DFT results

Within r2SCAN+rVV10, AlCdCuTe3 in Cm is found to have a modulus of rigidity of 21 GPa and a modulus of elasticity in tension of 56 GPa.
Within r2SCAN+rVV10, Sc6SbSe4 in Cmcm is found to have a modulus of rigidity of 39 GPa and a modulus of elasticity in tension of 102 GPa.
Within r2SCAN+rVV10, AsBePSn in Cc is found to have a modulus of rigidity of 51 GPa and a modulus of elasticity in tension of 125 GPa.
BHo4S3 in R-3m was studied in LDA, where its modulus of rigidity equals 51 GPa and its modulus of elasticity in tension equals 133 GPa.
Within r²SCAN, Au6CuZn2 in P4_2/mnm is found to have a modulus of rigidity of 21 GPa and a modulus of elasticity in tension of 61 GPa.
Within r2SCAN+U, CuMg7O8 in P4/mmm is found to have a modulus of rigidity of 107 GPa and a modulus of elasticity in tension of 265 GPa.
Within r²SCAN, BPdRh in Fdd2 is found to have a modulus of rigidity of 66 GPa and a modulus of elasticity in tension of 180 GPa.
Within r2SCAN+rVV10, CdI2-type GeI2 is found to have a modulus of rigidity of 11 GPa and a modulus of elasticity in tension of 27 GPa.
rock-salt GaTe in Fm-3m was studied in r2SCAN+rVV10, where its modulus of rigidity equals 25 GPa and its modulus of elasticity in tension equals 66 GPa.
Within r²SCAN, Cl3MnTl in Pnma is found to have a modulus of rigidity of 14 GPa and a modulus of elasticity in tension of 37 GPa.
Within r²SCAN, OY in Fm-3m is found to have a modulus of rigidity of 90 GPa and a modulus of elasticity in tension of 226 GPa.
Sc2CoIn8 in P4/mmm was studied in r²SCAN, where its modulus of rigidity equals 34 GPa and its modulus of elasticity in tension equals 88 GPa.
Within r2SCAN+rVV10, Bi4Ta2O11 in P-1 is found to have a modulus of rigidity of 50 GPa and a modulus of elasticity in tension of 128 GPa.
AuI in P4_2/ncm was studied in r2SCAN+rVV10, where its modulus of rigidity equals 8 GPa and its modulus of elasticity in tension equals 21 GPa.
Within r²SCAN, Mn7SnN2 in P4/mmm is found to have a modulus of rigidity of 66 GPa and a modulus of elasticity in tension of 162 GPa.
Within r2SCAN+rVV10, As2BaMgSr in Cmc2_1 is found to have a modulus of rigidity of 26 GPa and a modulus of elasticity in tension of 65 GPa.
CoO8P2SrZn in P-1 was studied in r2SCAN+U, where its modulus of rigidity equals 43 GPa and its modulus of elasticity in tension equals 111 GPa.
ordered scheelite-type Bi3FeMo2O12 was studied in r2SCAN+U, where its modulus of rigidity equals 38 GPa and its modulus of elasticity in tension equals 99 GPa.
Ag2La2Pd15 in R-3m was studied in r²SCAN, where its modulus of rigidity equals 39 GPa and its modulus of elasticity in tension equals 107 GPa.
Sc2SeSi in Cmcm was studied in r²SCAN, where its modulus of rigidity equals 63 GPa and its modulus of elasticity in tension equals 154 GPa.
AlGeRe in P4/nmm was studied in r²SCAN, where its modulus of rigidity equals 161 GPa and its modulus of elasticity in tension equals 383 GPa.
CsF6FeMn in Imma was studied in r2SCAN+U, where its modulus of rigidity equals 26 GPa and its modulus of elasticity in tension equals 66 GPa.
B3Fe10Ga in Fm-3m was studied in r²SCAN, where its modulus of rigidity equals 74 GPa and its modulus of elasticity in tension equals 196 GPa.
C4NZr5 in R-3m was studied in r²SCAN, where its modulus of rigidity equals 179 GPa and its modulus of elasticity in tension equals 428 GPa.
olivine-type AsLiMnO4 was studied in r2SCAN+U, where its modulus of rigidity equals 41 GPa and its modulus of elasticity in tension equals 106 GPa.
Within r2SCAN+rVV10, AgAsPtS2 in Cmc2_1 is found to have a modulus of rigidity of 23 GPa and a modulus of elasticity in tension of 63 GPa.
Within r²SCAN, P3Pd4Y2 in I-4m2 is found to have a modulus of rigidity of 35 GPa and a modulus of elasticity in tension of 97 GPa.
CoSi4Tc in I4/mcm was studied in r²SCAN, where its modulus of rigidity equals 83 GPa and its modulus of elasticity in tension equals 218 GPa.
Within r2SCAN+rVV10, CdHg2O6S in P-1 is found to have a modulus of rigidity of 16 GPa and a modulus of elasticity in tension of 45 GPa.
HfO12Si4Sn in C2/c was studied in r²SCAN, where its modulus of rigidity equals 56 GPa and its modulus of elasticity in tension equals 140 GPa.
Within r²SCAN, L21 AlCo2Mn is found to have a modulus of rigidity of 118 GPa and a modulus of elasticity in tension of 296 GPa.
Within r²SCAN, B2ReTi2 in P4/mbm is found to have a modulus of rigidity of 203 GPa and a modulus of elasticity in tension of 484 GPa.